| Crystal | Space group | Case | Method | Remark | Result |
|---|---|---|---|---|---|
| hydroxylated anatase TiO2(001), with 4.7 terminal OH per nm² | - | Ti atom (in C9H21O3Ti; bonded to 3 O, and to 2 O of the surface) of the adsorbed product of the step O-H* + Ti(OiPr)4 → O-Ti(OiPr)3* + iPrOH, coverage 0.78 per nm² | HSE06 ΔSCF on r2SCAN+rVV10 geometries | its lab check passed, but had no case like this; the real surface's full reconstruction is left out; the product may have lower forms; less sure for a transition metal in a compound | binding energy offset of the titanium 2p3/2 photoemission peak from the substrate's own peak -1.12 eV |
| amorphous Si3N4 film surface with NH2 and NH site densities of 4.3 and 4.3 nm⁻², respectively | - | reaction N-[C2H6ClSi]* + HfCl4 → N-HfCl3* + [C2H6ClSi]Cl at a full inhibitor layer of dichlorodimethylsilane (bound by SiMe2Cl2 + H* → SiC2H6Cl* + HCl; 2.6 per nm²), supercell area of 1.16 nm² | optB88-vdW//r2SCAN+rVV10 | not checked against measurements; its edge-sharing tetrahedra may be unusually reactive; one patch of a glass that a learned potential made; the slab has a lower form | reaction energy before product desorption, relative to the separated reactants 0.39 eV; reaction energy from the separated reactants to the separated products 0.74 eV |
| dipalladium silicide | P-62m, hexagonal | palladium antisite on the silicon site (Pd_Si), Si 1b site | r2SCAN + dilute-defect thermodynamics | not checked against measurements; the crystal distorts easily, so it may depend on the cell; a host atom left its site as it relaxed; may depend on the cell's size | E_f,eff (low T, stoichiometric composition) 3.29 eV |
| magnesium–sulfur neutral-atom pair in isolation | - | lowest-energy spin-unrestricted solution found | scalar-relativistic r2SCAN | - | number of unpaired electrons (nα − nβ) at r = 0.2 Å 2; number of unpaired electrons (nα − nβ) at r = 0.25 Å 2; number of unpaired electrons (nα − nβ) at r = 0.35 Å 4; number of unpaired electrons (nα − nβ) at r = 0.4 Å 4; number of unpaired electrons (nα − nβ) at r = 0.45 Å 0.00; number of unpaired electrons (nα − nβ) at r = 0.5 Å 0.00 |
| gaseous CH2CCCCH2 | - | - | PBE0-D3(BJ) | - | static dipole moment 0.00 D; HOMO eigenvalue -6.99 eV; computed ε_LUMO − ε_HOMO 5.58 eV; zero-point correction 170.2 kJ mol⁻¹; absolute entropy at 298 K and standard pressure 290 J/(mol K) |
| amorphous Al2O3 with 7.2 OH per 100 Å² of surface | - | reaction O-[C3H9Si]* + GaCl3 → O-GaCl2* + [C3H9Si]Cl at a full inhibitor layer of (dimethylamino)trimethylsilane (bound by SiMe3(NMe2) + H* → SiC3H9* + C2H7N; 2.7 per nm²), less one molecule per cell,, supercell area of 1.11 nm² | r2SCAN+rVV10 | one patch of a glass that a learned potential made; the slab has a lower form | Si–Cl distance between the reacting atoms in the transition state 2.38 Å; Ga–O distance between the reacting atoms in the transition state 1.81 Å; Si–O distance between the reacting atoms in the transition state 2.16 Å; Ga–Cl distance between the reacting atoms in the transition state 2.27 Å |
| 3C-carborundum | - | cadmium at the carbon position (Cd_C), defect density 1e20 cm-3, +1 charge state, 3 unpaired spins, electron-phonon scattering not included | r2SCAN + T-matrix and Boltzmann transport | this method missed its lab check on dopants that give free carriers; leaves out scattering by the defect's spin or reorientation; may not be converged in the phonon mesh | κ_lat at 300 K with the defects modeled as pure mass disorder 199 W/(m K) |
| α-quartz SiO2(0001) with a surface concentration of geminal silanols of 9.7 × 10¹⁴ cm⁻² | - | ordered monolayer of the silanetriol C8H20O3Si (O-H* + R-Si(OH)3 → O-Si(OH)2R* + H2O, R = octyl), 2-molecule cell, 3.25 molecules/nm² | r2SCAN+rVV10 on rev-vdW-DF2 geometries | this kind of calculation missed its lab check; such changes were mostly too negative; the silanes aren't cross-linked | work function shift ΔΦ on coating (vacuum-level step, excluding band bending) -0.38 eV |
| non-crystalline sp² BN | - | one N2 molecule, static geometry at the minimum-energy site of one simulation cell, centre 3.13 Å from the closest atom of the guest-free glass, closest contact N···B = 2.97 Å | r2SCAN+rVV10 | the glass is a bond-switching model; for the intact gas, which may also react with the glass | harmonic vibrational frequency of the guest's highest mode with the glass atoms frozen 2470 1/cm; 2nd highest guest harmonic frequency in the frozen-host approximation 150 1/cm; 3rd highest guest harmonic frequency in the frozen-host approximation 130 1/cm; guest harm. vib. freq. (4th highest, glass fixed) 90 1/cm; guest harm. vib. freq. (5th highest, glass fixed) 80 1/cm; guest harm. vib. freq. (6th highest, glass fixed) 50 1/cm |
| surface step RuCl4* + AlCl3* → AlCl4* + RuCl3* on the aluminum-terminated (100) face of RuAl | - | - | RPBE//rev-vdW-DF2 | this method puts whole depositions too far uphill; a bond is so stretched that an adsorbate may be little more than its pieces | ΔEr (each adsorbed species calculated separately) -0.30 eV |
| gas-phase EI fragmentation pathway HNC + e⁻ → CN + H⁺ + 2e⁻ | - | parent molecule: hydrogen isocyanide | CCSD(T)//ωB97X-D3(BJ) | - | thermodynamic energy threshold E_thr at 0 K 18.36 eV |
| single Ni adatom on a pseudomorphic Ni overlayer one atomic layer thick on Co(0001) | - | - | r2SCAN+rVV10 | this method missed its lab check on metal adatoms; the added element's arrangement is assumed | adsorption energy relative to the free atom (negative = bound) -3.445 eV |
| amorphous InGaZnO_x (In/Ga/Zn molar ratio 2/1/1) | - | O atom (bonded to 2 In and 1 Ga at 1.87 to 2.23 Å), no defects, quench #1 | HSE06 on r2SCAN geometries | such values missed their lab check; a learned potential made the glass | ¹⁷O quadrupole coupling C_Q (eQV_zz/h) 4.49 MHz |
| gas-phase electron-impact dissociative ionization BaBr + e⁻ → Ba⁺ + Br + 2e⁻ | - | - | PBE0-D3(BJ)//ωB97X-D3(BJ) | not checked against measurements | thermodynamic energy threshold E_thr at 0 K 9.31 eV |
| aqueous cleavage of the Si-O bond of Si(OH)-O at a bridgehead of the cage Si(OSiH2O)3SiH (a cluster model of SiO2) by water | - | extra explicit H2O: 3, medium: pure water, mechanism: associative | PBE0-D3(BJ)/SMD//B3LYP-D4 | this method missed its lab check | ΔG‡ at 25 °C (maximum rise in G from the reactants or any prior minimum) 89.3 kJ mol⁻¹; lg(k/s⁻¹) per bond from Eyring theory in pure H2O at 25 °C -2.8 |
| germanium | Fd-3m, cubic | C_Ge at the ISF on the (111) plane, q = 0 | r2SCAN (VASP) | - | relaxation volume at a bulk-like site far from the fault plane -26.4 Å³ |
| bcc molybdenum | - | indium–vacancy pair (V_Mo–In_Mo), in the lowest-lying minimum on its diffusion path | RPBE | the same calculation in PBEsol missed its lab check | algebraically smallest eigenvalue of Pij, the elastic dipole tensor (positive if the crystal expands) -5.9 eV; second-largest principal component of the elastic dipole tensor (positive if the defect expands the lattice) -0.5 eV; P1 (elastic dipole principal values ordered P1 ≥ P2 ≥ P3, positive for dilatation of the crystal) -0.5 eV |
| amorphous InGaZnO4 with a low mass density of 4.75 g cm⁻³ | - | O atom (bonded to 2 In and 1 Zn; 2.41 Å from the defect) at an O vacancy holding one H (charge -1; as H on metal; the missing O was bonded to 3 In; nearest metals In at 2.0 Å, In at 2.6 Å, In at 2.9 Å, Zn at 3.1 Å and In at 3.6 Å) | HSE06 on r2SCAN geometries | such values missed their lab check; a learned potential made the glass; metals trap two of the electrons, and in HSE06 such forms are almost never as stable as charge +1 | ¹⁷O quadrupole coupling C_Q (eQV_zz/h) 6.16 MHz |
| gas-phase dissociative electron attachment e⁻ + nHexNH2 → CH3CH2CH2CH2CH2⁻ + CH2NH2 | - | parent molecule: hexylamine | r2SCAN-D4//ωB97X-D3(BJ) | not checked against measurements | thermodynamic energy threshold E_thr at 0 K 3.26 eV |
| hydroxylated β-Ga2O3(010), with 5.8 terminal OH and 5.8 bridging OH per nm² | - | etch step *Ga + *OH + HCl(g) → *Ga-Cl + H2O(g) (HCl turning OH into H2O), in-plane cell area of 1.37 nm² | r2SCAN+rVV10 | not checked against measurements | reaction energy from separated reactants to separated products -0.49 eV; reaction energy ΔE at the most favourable site found (isolated reactants to isolated products) -0.61 eV; energy change on forming the adsorbed products from the separated reactants -1.39 eV; desorption energy E_des of the volatile product 0.90 eV |
| clean tungsten (110) surface | - | reaction Mo(PhEt)2 → C16H19Mo* + H* (by C-H scission; Mo(PhEt)2 = bis(ethylbenzene)molybdenum) at a full inhibitor layer of acetic acid (bound by AcOH → C2H3O2* + ½ H2; 7.4 per nm²), supercell area of 1.48 nm² | rev-vdW-DF2//r2SCAN+rVV10 | not checked against measurements; a structure isn't fully relaxed; from a constrained structure, not a true saddle; the inhibitors move aside, over an unknown barrier | transition-state energy relative to the separated reactants 4.72 eV; ΔE‡ (from the adsorbed state) 5.35 eV; increase in TS energy caused by the inhibitor, relative to the uninhibited surface, each at its best site 7.97 eV |
| a vacancy of O at the head-to-tail 90° domain wall on (011) in polar orthorhombic (Pca21) HfO2 | - | a twin that exchanges b and c, by the operation (a,c,b), charge +2, defect at (0.25, 0.75, 0.75) of the non-polar parent's cell, 3-fold O site, one defect per 74 Å² of wall, wall moving with oxygen staying in its cation tetrahedron | r2SCAN on r2SCAN+rVV10 geometries | not checked against measurements | activation energy for motion of an equal area of pristine domain wall 0.064 eV |
| W in place of Ti at the 180° domain wall on (100) in tetragonal PbTiO3 | - | with a and b clamped to SrTiO3, charge +2, defect at (0.5, 0.5, 0.5) of the non-polar parent's cell, one defect per 65 Å² of wall, wall moving held flat | HSE06 on r2SCAN+rVV10 geometries | not checked against measurements; uncorrected for its images' field, which can attract the wall; may not be converged with the cell's length | energy barrier for the domain wall to step through the defect in the easier direction 0.496 eV; barrier to the wall stepping through the defect in the less favourable direction 0.497 eV; overall barrier to wall passage through the defect, lower-barrier direction 0.502 eV; overall migration barrier of the domain wall past the defect in the harder direction 0.504 eV |
| amorphous InGaZnO_x (In/Ga/Zn molar ratio 1/1/2) | - | Zn atom (neighbours O at 1.85, 1.90 and 1.92 Å; nearest metal Zn at 2.72 Å; 1.73 Å from the defect) at an O vacancy (charge +2; the missing O was bonded to 2 In and 2 Zn; nearest metals Zn at 1.7 Å, In at 2.6 Å, Ga at 3.0 Å, Zn at 3.1 Å and Zn at 3.2 Å) | r2SCAN ΔSCF | not checked against measurements; a learned potential made the glass; includes a lasting rearrangement of the glass; without the cell's charged background, about 0.2 eV higher per unit of positive charge | Zn 2p BE shift vs. mean Zn BE of the defect-free film 0.89 eV |
| antipolar Pbca ZrO2 (100) slab in vacuum (6 cation layers) | - | indexed with a = 10.1 Å, b = 5.3 Å, c = 5.1 Å, 1 × (O → 2 Cl) per 27 Å² surface cell on each side | r2SCAN+rVV10 | not checked against measurements | cation interlayer distance d_1,2, counted from the surface and averaged over the two sides of the slab 2.341 Å; cation interlayer distance d_2,3, counted from the surface and averaged over the two sides of the slab 2.713 Å; cation interlayer distance d_3,4, counted from the surface and averaged over the two sides of the slab 2.328 Å |
| amorphous InGaZnO_x (In/Ga/Zn molar ratio 1/1/4) | - | O atom (bonded to 1 In and 2 Zn; 3.35 Å from the defect) at an O vacancy (charge +2; the missing O was bonded to 1 In, 1 Ga and 1 Zn; nearest metals In at 2.3 Å, Zn at 2.5 Å, Ga at 2.7 Å, In at 3.4 Å and In at 3.5 Å) | r2SCAN meta-GGA | not checked against measurements; a learned potential made the glass; without the cell's charged background, about 0.2 eV higher per unit of positive charge; with the core hole its sign may differ | initial-state ΔBE(O 1s) vs. the O mean in the defect-free film -0.05 eV; initial-state chemical shift of the O 1s XPS binding energy from the same atom's defect-free value 0.06 eV |
| gas-phase reaction [AlH2F]2 → 2 AlH2F | - | - | CCSD(T)//PBE0-D3(BJ) | not checked against measurements | enthalpy change of dissociation at 298 K 184.4 kJ mol⁻¹ |
| ZrO2, polar orthorhombic Pca21 structure, O sublattice 1.56% vacant with no charge compensation | - | film orientation: (001), biaxial strain: +2%, cell: Zr32O63, single domain, long axis: 1, polarization direction (fluorite reference): 3 | r2SCAN+rVV10 | not checked against measurements | elastic stiffness C11 265 GPa; elastic stiffness C22 355 GPa; elastic stiffness C33 323 GPa; elastic stiffness C23 103 GPa; elastic stiffness C13 71 GPa; elastic stiffness C12 81 GPa |
| the reaction Al(CH3)2BrCl* → Al(CH3)2Br* + Cl* on Al/Sc-terminated Al3Sc(111) | - | - | r2SCAN+rVV10//rev-vdW-DF2 | this method puts whole depositions too far uphill | ΔEr (each adsorbed species calculated separately) -0.36 eV |
| gas-phase EI fragmentation pathway NiClBr + e⁻ → NiBr + Cl⁺ + 2e⁻ | - | - | PBE0-D3(BJ)//ωB97X-D3(BJ) | not checked against measurements | thermodynamic energy threshold E_thr at 0 K 16.78 eV |
| polar orthorhombic (Pca21) Hf0.5Zr0.5O2 with In on 6.25% of the cation sites and Ta on 6.25% of the cation sites | - | stress-free, one quasi-random Hf14Zr14In2Ta2O64 cell | DFT-LDA | not checked against measurements | ⟨ε∞⟩ 5.37 |
| gas-phase dissociation RuCpCl → RuCp + Cl | - | - | ωB97M-V//ωB97X-D3(BJ) | not checked against measurements | 0 K bond dissociation energy 4.85 eV |